Simulation summary

r2SCAN predicts that nitrogen-site oxygen (site 1 of 5) in Al2InScN4 (space group #166) (with 4.17% oxygen) has a lattice constant a of 3.052 Å, a lattice constant c of 60.31 Å, a mean distance from the doped site to its 6 nearest neighbours of 2.301 Å and a change in volume per atom of 0.150 %. SCAN gives GaNa4I5 (space group #12) (remark: doubtful: it includes the strain energy of another functional's geometry) an energy of formation of -1.3 eV/atom. r2SCAN gives a neutral vacant palladium site in PdZr2Si2 (space group #71) (35-atom supercell, referenced to the pure elements) a defect formation energy of 2.7 eV. PBEsol predicts that Y2PoTe (space group P4/mmm) has a volume of 29 Å³/atom.